DFT results

r²SCAN run on TiFe6P4 (space group P-6m2) finished: average net Bader charge per Ti atom = 1.51 e, average net Bader charge per Fe atom = 0.34 e, average net Bader charge per P atom = -0.88 e
r²SCAN+rVV10 run on La5CoSb2 (space group Pbam) finished: real relative permittivity (n² − k²) at 633 nm = 4.8, imaginary permittivity ε″ at 633 nm = 15
r²SCAN run on Sc6RhGa5 (space group Cmmm) finished: enthalpy of formation = -0.71 eV/atom
r²SCAN with spin–orbit coupling run on LiHgPO4 (space group P-421m) finished: energy separation of the spin-split valence bands = 39 meV, valence-band spin-splitting coefficient α = 0.55 eV Å, spin-splitting energy ΔE (CB) = 0.00 meV
r²SCAN run on Ta2V4Ga3N3 (space group C2/c) finished: Ta 5d PDOS per atom integrated over occupied states = 3.6, DOS-weighted average of E − EF over occupied Ta 5d states = -3.73 eV, V 3d PDOS per atom integrated over occupied states = 3.8, DOS-weighted average of E − EF over occupied V 3d states = -2.50 eV, Ga 4s PDOS per atom integrated over occupied states = 1.1, DOS-weighted average of E − EF over occupied Ga 4s states = -7.17 eV
r²SCAN run on Ca2TiRh5Si2 (space group P4/mbm) finished: mean Ca Bader volume = 11.9 Å^3, mean Ti Bader volume = 10.6 Å^3, mean Rh Bader volume = 20.8 Å^3, mean Si Bader volume = 10.8 Å^3
r²SCAN run on hexagonal Ho2O3 finished: elastic tensor component C11 = 279 GPa, elastic tensor component C12 = 158 GPa, elastic tensor component C13 = 108 GPa, elastic tensor component C33 = 193 GPa, elastic tensor component C44 = 92.5 GPa, elastic tensor component C14 = 55.2 GPa
r²SCAN+rVV10 run on Ag3Pt3Te8 (space group R-3m) finished: reflectivity at 450 nm = 42 %, reflectivity at 550 nm = 44 %, reflectivity at 633 nm = 45 %, reflectivity at 650 nm = 45 %